Computed values

chalcopyrite CuInS2, r²SCAN-relaxed geometry by HISS → calculated electronic band gap 1.69 eV; vs lab value: band gap 1.53 eV (chalcopyrite, 300 K)